First-principles data

reaction Ni(Me-amd)2* → Ni(Me-amd)* + Me-amd* on Al/Ni-terminated NiAl(110) precovered with 5.5 C2H5 per nm², 1.64 nm² cell, Me-amd: N,N'-dimethylacetamidinate; optB88-vdW//rev-vdW-DF2 (remark: the same calculation in rev-vdW-DF2 missed its lab check on clean surfaces' barriers; the layer rearranges into a lower form than its reference; the barrier may be far too high, as the path may not begin at the reactant's lowest pose; counts from the reactant's rearranged layer; the top may be too high, as its layer is in a higher form than the reactant's; the search may have missed a lower arrangement of the layer; the barrier may be far too high, as the top wasn't joined to the reactant; getting through the layer probably has a higher barrier; no saddle, as the path falls straight to the products); ΔE_max of the proposed path vs. adsorbed reactant: 1.19 eV